Formula; Symmetry; experiment; Theory; Result
Ti3SiN; No. 63; -; DFT (r2SCAN); "crystallographic density Dx 4.74 g/cm^3; cohesive energy per atom 5.99 eV per atom; total DOS at the Fermi energy 0.462 per eV per atom"
Sr2GeSe4; No. 40; density = 4.66 g/cm³ (orthorhombic, calculated from lattice parameters); r2SCAN+rVV10; "crystallographic density Dx 4.66 g/cm^3; E_hull (compound itself excluded from the hull) -12 meV atom⁻¹; cohesive energy per atom 4.19 eV per atom"